CsSi(P2O7)F (P21)
functional: r2SCAN meta-GGA
elastic constant C44: 11.2 GPa
elastic constant C55: 21.2 GPa
elastic constant C66: 50.0 GPa
elastic constant C15: -3.8 GPa
elastic constant C25: -7.2 GPa
elastic constant C35: 0.2 GPa

MnCr2GeSe6 (R3)
functional: r2SCAN+U and HSE06
elastic constant C15: 2.4 GPa

Dy3FeGaS7 (P63)
functional: r2SCAN and HSE06
elastic constant C11: 113 GPa
elastic constant C12: 43.1 GPa
elastic constant C13: 46.7 GPa
elastic constant C33: 111 GPa
elastic constant C44: 38.3 GPa

AgCuFe2O4 (P-6m2)
functional: r2SCAN+U and HSE06
elastic constant C11: 222 GPa
elastic constant C12: 82.4 GPa
elastic constant C13: 105 GPa
elastic constant C33: 433 GPa
elastic constant C44: 15.5 GPa

SrTi2O5 (C2)
functional: r2SCAN meta-GGA
elastic constant C11: 224 GPa
elastic constant C12: 94.7 GPa
elastic constant C13: 102 GPa
elastic constant C22: 271 GPa
elastic constant C23: 112 GPa
elastic constant C33: 154 GPa

CoTiV4O12 (C2)
functional: r2SCAN+U and HSE06
elastic constant C11: 107 GPa
elastic constant C12: 57.0 GPa
elastic constant C13: 31.9 GPa
elastic constant C22: 109 GPa
elastic constant C23: 31.3 GPa
elastic constant C33: 91.2 GPa

Ag2SbBS4 (Pmn21)
functional: r2SCAN meta-GGA
elastic constant C11: 150 GPa
elastic constant C12: 35.3 GPa
elastic constant C13: 39.0 GPa
elastic constant C22: 79.9 GPa
elastic constant C23: 35.7 GPa
elastic constant C33: 108 GPa

CdBe4Te5 (I-4m2)
functional: r2SCAN+rVV10 and r2SCAN
elastic constant C11: 106 GPa
elastic constant C12: 20.2 GPa
elastic constant C13: 40.9 GPa
elastic constant C33: 94.4 GPa
elastic constant C44: 37.4 GPa
elastic constant C66: 23.2 GPa